First-principles data

According to r²SCAN on HSE06 geometries, Sn on Si's site next to interstitial C in diamond cubic Si (Fd-3m) (charge +1, spin 1/2, about Cs symmetry, nucleus: Si with 1 C at 1.82 Å and 3 Si at 2.34 to 2.40 Å, 1.82 Å from the atom with the most spin) (remark: sensitive to the k-mesh) has an atomic spin population (Voronoi partitioning) of 0.012 electrons.

According to PBEsol on HSE06 geometries, Ga on Si's site in 4H-SiC (P63mc) (4H polytype, charge 0, spin 1/2, on the hexagonal site of Si, about C1 symmetry, nucleus: Si with 4 C at 1.85 to 1.89 Å, 1.85 Å from the atom with the most spin) has an atomic spin population (Voronoi partitioning) of 0.003 electrons.